Calculated properties

Within r²SCAN, Zn17MnSc (space group R3m) is found to have an average Bader charge of Sc of 1.52 e, an average Bader charge of Mn of 0.70 e and an average Bader charge of Zn of -0.13 e.
Within r²SCAN, Sm3TaO7 (space group C2221) (remark: 4f levels left out) is found to have a formation energy relative to the convex hull of 0.0 meV/atom, a ρ of 7.95 g/cm^3 and a heat of formation with spin-orbit effects included of -3.636 eV per atom.